Computed values

With DFT (r2SCAN), we obtain for Ga7AlP8 (space group F-43m) a static dielectric constant for point-charge screening of 11.2.
With DFT (r2SCAN), we obtain for TlZrF5 (space group P21/c) a static dielectric constant for point-charge screening of 20.2.
Calculations on the calcium magnesium telluride Ca3MgTe4 (space group Cmmm, #65) with r2SCAN+rVV10 yield a static dielectric constant for point-charge screening of 14.5.
With DFT (r2SCAN), we obtain for ordered Ga0.75Al0.25P (space group I-42m, #121) a static dielectric constant for point-charge screening of 10.9.
With DFT (r2SCAN), we obtain for ScAsTe (space group Pnma, #62) a static dielectric constant for point-charge screening of 34.3.
Calculations on BeGeN2 (space group C222, #21) with DFT (r2SCAN) yield a static dielectric constant for point-charge screening of 9.2.
Calculations on Ba2SiSe4 (space group P21/m, #11) with r2SCAN+rVV10 yield a static dielectric constant for point-charge screening of 12.6.
With DFT (r2SCAN), we obtain for Cs2Sn2O3 (space group Pnma) a static dielectric constant for point-charge screening of 7.5.
With r2SCAN+rVV10, we obtain for the strontium lead sulfide SrPb3S4 (space group Cmmm, #65) a static dielectric constant for point-charge screening of 117.4.
With DFT (r2SCAN), we obtain for Sm2B4O9 (space group P-1) a static dielectric constant for point-charge screening of 10.6.
Calculations on the calcium lead telluride Ca3PbTe4 (space group Cmmm, #65) with r2SCAN+rVV10 yield a static dielectric constant for point-charge screening of 17.5.
With r2SCAN+rVV10, we obtain for Ba4In2Te2Se5 (space group P4/mbm) a static dielectric constant for point-charge screening of 13.5.